Q: What does DFT-r2SCAN give for an O atom (bonded to 1 In and 2 Ga; 3.58 Å from the defect) at an O vacancy (charge +2; the missing O was bonded to 1 In and 2 Zn; nearest metals In at 2.3 Å, Zn at 2.5 Å, Zn at 2.8 Å, Ga at 3.2 Å and Ga at 3.4 Å) in a-InGaZnO₄ (low density, 4.75 g/cc) (remark: not checked against measurements; a learned potential made the glass; without the cell's charged background, about 0.2 eV higher per unit of positive charge; with the core hole its sign may differ)?
A: The initial-state contribution to the O 1s binding energy shift from the average over O atoms in the defect-free film is -0.20 eV and the change in the atom's initial-state O 1s binding energy on introducing the defect is 0.16 eV.

Q: What does ωB97M-V//r2SCAN+rVV10 give for HfCp2Cl2 adsorbed on amorphous SiO2 with 2.1 OSiMe3 and 2.1 OH per nm² (coverage 0.69 per nm², intact) (remark: not checked against measurements; one small patch, and a learned potential made the glass; the surface is metastable, as it has a lower form)?
A: The E_ad (negative values indicate attraction to the surface) is -1.10 eV.